First-principles data

When cubic BN (F-43m) with a 1.56% S fraction on the N sublattice (1.3×10²¹ cm⁻³) (periodic array of neutral dopants, at the undoped r2SCAN lattice, no spin-orbit coupling) is calculated with r²SCAN (remark: not checked against measurements), the number of free electrons per dopant is 1.

We ran HSE06 on r2SCAN geometries on Zr-substituted α-Ga2O3 (R-3c) ([Zr] = 1.3×10²¹ cm⁻³, 3.12% of Ga sites) (periodic array of neutral dopants, at the undoped r2SCAN lattice, no spin-orbit coupling) (remark: not checked against measurements) and found that its number of free electrons per dopant is 1 and its calculated band gap of the undoped host is 4.616 eV.